Calculated properties

## BiTiS2 in R-3m
r2SCAN meta-GGA results
Bi 6s orbital occupancy per atom: 1.9
DOS-weighted average of E − E$_F$ over occupied Bi 6s states: -11.00 eV
Bi 6p orbital occupancy per atom: 2.8
DOS-weighted average of E − E$_F$ over occupied Bi 6p states: -3.20 eV
Ti 3d orbital occupancy per atom: 2.8
DOS-weighted average of E − E$_F$ over occupied Ti 3d states: -3.21 eV

## Ti$_2$GaC MAX phase
r2SCAN meta-GGA results
Ti 3d orbital occupancy per atom: 2.8
DOS-weighted average of E − E$_F$ over occupied Ti 3d states: -2.27 eV
Ga 4s orbital occupancy per atom: 1.2
DOS-weighted average of E − E$_F$ over occupied Ga 4s states: -5.82 eV
Ga 4p orbital occupancy per atom: 2.3
DOS-weighted average of E − E$_F$ over occupied Ga 4p states: -2.44 eV